Simulation summary

The (001) face of Ni2Si4Ti3 (C2/m, no. 12) (6.8 Å thick film) was studied in MACE-MPA-0 (machine-learned potential), where its E_surf equals 2.25 J/m². The (11-20) surface of TiTaAlN (P-6m2) (4.5 Å film) was studied in MACE-MPA-0 (machine-learned potential), where its E_surf equals 2.10 J/m². Within r2SCAN meta-GGA, the (100) face of tin arsenide (I4mm, no. 107) (5.9 Å thick film) is found to have an E_surf of 0.59 J/m². Within DFT-LDA, the (11-20) surface of Y4SnC2Bi (P-6m2) (9.0 Å film) (remark: doubtful: it includes the strain energy of another functional's geometry) is found to have an E_surf of 1.36 J/m². Within SOGGA, the (110) face of Fe4NiPt3 (P4/mmm, no. 123) (9.4 Å thick film) (remark: doubtful: it includes the strain energy of another functional's geometry) is found to have an E_surf of 2.64 J/m². Within HISS, the (11-20) face of Mo3NiRu2 (P-6m2, no. 187) (5.4 Å thick film) (remark: doubtful: it includes the strain energy of another functional's geometry) is found to have an E_surf of 2.73 J/m². Within r²SCAN+SOC, the (010) face of AlHf2Nb (Cmcm, no. 63) (14.8 Å thick film) (remark: doubtful: it includes the strain energy of another functional's geometry) is found to have an E_surf of 2.20 J/m². Within HSE06 hybrid DFT, the (10-10) face of LaN2V (P3_121, no. 152) (11.2 Å thick film) (remark: doubtful: it includes the strain energy of another functional's geometry) is found to have an E_surf of 0.97 J/m². The (001) face of Al2LaRh (Cmcm, no. 63) (10.9 Å thick film) was studied in HSE06 hybrid DFT (remark: doubtful: it includes the strain energy of another functional's geometry), where its E_surf equals 1.43 J/m². Within r2SCAN meta-GGA, the (10-10) face of beta-tellurium trioxide (5.7 Å thick film) is found to have an E_surf of 1.36 J/m². Within SevenNet-0 (machine-learned potential), the (100) face of ordered GaAs0.8Sb0.2 (I-4m2, no. 119) (8.1 Å thick film) is found to have an E_surf of 0.48 J/m². The (110) surface of HfZr2NbN4 (P4/mmm) (11.2 Å film) was studied in r²SCAN+D3(BJ)-ATM, where its E_surf equals 1.74 J/m². The (10-10) face of Au6SiSr (R-3m, no. 166) (9.7 Å thick film) was studied in PET-MAD-S 1.6 (machine-learned potential) (remark: doubtful: the cell, or its vacuum, may be too small for this result), where its E_surf equals 0.60 J/m². The (100) face of Nb3Rh7 (C2/m, no. 12) (13.7 Å thick film) was studied in DFT (PBEsol), where its E_surf equals 2.64 J/m². Within r2SCAN meta-GGA, the (100) surface of DyAgTe2 (P-421m) (3.5 Å film) is found to have an E_surf of 0.47 J/m². Within DFT-LDA, the (110) face of high-pressure orthorhombic iron tetraphosphide (8.9 Å thick film) (remark: doubtful: it includes the strain energy of another functional's geometry) is found to have an E_surf of 1.62 J/m².